DFT results

clean Ru(0001) surface, reaction Hf(OtBu)4 → Hf(OtBu)3* + OtBu* (Hf(OtBu)4 = tetrakis(tert-butoxo)hafnium) at a full inhibitor layer of acetylacetone (enol) (bound by Hacac → C5H7O2* + ½ H2; 2.5 per nm²), less one molecule per cell,, 1.57 nm² surface unit cell, gas-phase pressure of 10 Pa by transition-state theory on rev-vdW-DF2//r2SCAN+rVV10 (remark: not checked against measurements; from a constrained structure, not a true saddle; the product can fall back, so it assumes a further step that takes 1 s; with estimated vibrations) => log10 of the net rate per site in s⁻¹, ignoring competing reactions (150 °C) -14.5, log10 of the net rate per site in s⁻¹, ignoring competing reactions (250 °C) -15.1, log10 of the net rate per site in s⁻¹, ignoring competing reactions (350 °C) -15.5
Si(100)-(2×1), with one H on each dimer atom, reaction Si-H* + SiH4 → Si-SiH3* + H2, 1.18 nm² cell, gas at 10 Pa by transition-state theory on ωB97M-V//r2SCAN+rVV10 (remark: r2SCAN+rVV10 missed its lab check on sticking probabilities; with estimated vibrations) => log10 of the net rate per site in s⁻¹, ignoring competing reactions (150 °C) -28.9, log10 of the net rate per site in s⁻¹, ignoring competing reactions (250 °C) -22.9, log10 of the net rate per site in s⁻¹, ignoring competing reactions (350 °C) -18.9, log10 of the net rate per site in s⁻¹, ignoring competing reactions (450 °C) -15.9